LDA run on Sr2Au3Al4Sb [P-4m2] finished: density of states within about 0.4 eV of the Fermi level = 0.426 states/eV per atom
PBEsol run on Sc₄SeS₂ [No. 166] finished: density of states within about 0.4 eV of the Fermi level = 0.622 states/eV per atom
PBEsol run on MnAsSe4, Ti substituting for Mn in a sheet, 16.7% Ti finished: density of states within about 0.4 eV of the Fermi level = 0.349 states/eV per atom, spin polarisation near the Fermi level = 2.91 %, net spin moment of the cell = 11.03 μB, largest spin moment on one atom = 2.578 μB
LDA run on Sn₃Ge₈C₃ [No. 8], Geᵢ⁰, supercell of 42 atoms finished: density of states within about 0.4 eV of the Fermi level = 0.186 states/eV per atom